First-principles data

r2SCAN molecular dynamics gives one impact of a neutral 25 eV Ar atom on (0001) surface of β-Si3N4 bearing 6.0 NH2 and 6.0 NH per nm², with 4.0 NH2 per nm² replaced by Cl (incident along the normal, aimed at a point 0.1 Å from the highest Si atom, on a line that passes 0.53 Å from H 0.8 Å above the top and 0.93 Å from N at the top, slab at 0 K) (remark: not checked against measurements; the total energy wasn't well conserved; one trajectory, not a mean) an Ar kinetic energy after reflection of 4.73 eV and a scattered Ar energy normalized to its incident energy of 18.9 %.
r2SCAN molecular dynamics predicts that one impact of a neutral 25 eV Ar atom on clean TiN(100) surface (polar angle 0°, aim offset 0.1 Å from the middle of the largest open gap between the top atoms, incoming line 1.40 Å from N (top) and 1.58 Å from N (top), 0 K substrate) (remark: not checked against measurements; one trajectory, not a mean) has an Ar kinetic energy after reflection of 3.97 eV, a scattered Ar energy normalized to its incident energy of 15.9 %, a polar emission angle of reflected argon, measured from the target normal of 2 degrees and an Ar scattering angle on reflection (0 = undeflected) of 178 degrees.